| Compound | Space group | Case | Functional | Remark | Result |
|---|---|---|---|---|---|
| Hf2TiVTe2 | P4mm | - | r²SCAN+D4 | - | shear modulus 35 GPa; Young's modulus E 86 GPa |
| GaAl2As3 | I-4m2 | interstitial hydrogen | r²SCAN+rVV10 | - | H binding energy (one added atom) -1.89 eV; relaxation volume of one H interstitial 12.3 Å^3; net cell magnetic moment change ΔM for one added H atom 0.41 Bohr magnetons |
| Ni3GeN | Cmcm | - | DFT-PBEsol | - | shear modulus 48 GPa; Young's modulus E 133 GPa |
| NdNiB | P4/nmm | - | DFT-r2SCAN | 4f moments left out | net spin moment 0.00 Bohr magnetons per atom |